Simulation summary

MnV2B4 (Imm2) by BEEF-vdW (remark: doubtful: it includes the strain energy of another functional's geometry) => E_mix (ref. Mn3B4 and V3B4, both Immm) -11.02 meV per atom